First-principles data

[OFR2] AlTiZn2 (P4/mmm): V/N = 14.6 Å³ per atom
[PET-MAD-S 1.6+D3(BJ) (machine-learned potential)] CdSiN2 (I-42d), +1.2% biaxial strain in the (001) plane: V/N = 11.7 Å³ per atom
[DFT-PBEsol] CsKSb2SSe3 (P1), -2.25% biaxial strain in the (001) plane: V/N = 34.2 Å³ per atom
[DFT-r2SCAN] CdGa2Se2Te2 (C2): heat of formation = -0.60 eV/atom
[GFN1-xTB (tight binding)] C6PbSi5 (Pmm2): V/N = 12.0 Å³ per atom
[optB88-vdW] CdMg5S2Se4 (P1): CBM effective mass = 0.20 m_0
[DFT-r2SCAN] Pb2Se4SnZn (Pm): unit cell dimension a = 7.209 angstrom, lattice constant b = 3.998 angstrom, lattice constant c = 9.099 angstrom, ρ = 6.038 g/cm^3, average nearest-neighbor distance = 2.628 angstrom, lattice parameter β (conventional cell) = 106.5 deg
[DFT-r2SCAN] HgLi2Se4Si (I-42m): V/N = 24.0 Å³ per atom
[DFT (LDA)] Mo2NbReSe8 (Pmm2), (010) in-plane biaxial strain of +3%, no out-of-plane cell relaxation: density of states within about 0.4 eV of the Fermi energy = 0.442 states/eV per atom
[optB88-vdW] Al3BrHg3I2S3 (P31m): V/N = 29.5 Å³ per atom
[DFT-r2SCAN] Hg3PbS2Te2 (R3m): V/N = 32.8 Å³ per atom
[PBEsol+DMFT] C15 TiCo2 (Fd-3m): max. long-lived d moment (PM state) = 0.221 μ_B, largest unscreened (instantaneous) d-shell local moment = 1.633 μ_B, ratio of the quasiparticle effective mass to the band mass = 1.401
[DFT-r2SCAN] AuCaO2 (C2/m): m_h* (harmonic average over directions) = 0.618 m_0
[r2SCAN+rVV10] PdSe2 (P21/c): lowest zone-center optical phonon frequency (negative if imaginary) = 77.68 cm^-1
[HSE06+D3(BJ)] GaIn3SSeTe2 (Cm): V/N = 29.6 Å³ per atom
[MACE-MPA-0 (machine-learned potential)] AlMoNb2 (P4/mmm): heat of formation = -0.18 eV/atom
[PET-OMat-S (machine-learned potential)] Cu2GeS2Se2Zn (Fmm2): lowest zone-center optical phonon frequency (negative if imaginary) = 67.45 cm^-1
[DFT (LDA)] CdAlGaSe2Te2 (C2): calculated smallest direct gap = 1.286 eV
[DFT-HSE06] Ru3Si4W (R3): V/N = 13.2 Å³ per atom
[PET-OMat-S (machine-learned potential)] aluminium phosphide (P-6m2): total energy per atom referenced to the zinc-blende (B3) structure = 499.8 meV/atom
[DFT-HSE06] hexagonal InFeO3 (P63/mmc), at 12 GPa (remark: not the ground state; without LO-TO splitting): highest optical phonon frequency at Γ = 723 cm^-1
[HISS] sodium metaaluminate (I-42d) (remark: without LO-TO splitting): highest optical phonon frequency at Γ = 830 cm^-1
[DFT-HSE06] LiORb (P4/nmm) (remark: doubtful): m_h* (harmonic average over directions) = 2.312 m_0
[DFT-r2SCAN] molybdenum trisulphide (Imma) (remark: without LO-TO splitting): highest optical phonon frequency at Γ = 458 cm^-1